Simulation summary

rhombohedral YLuSe2F2 [R-3m], (11-20) face, film 4.0 angstroms in thickness
functional: HSE06
E<sub>vac</sub> − E<sub>CBM</sub>: 3.26 eV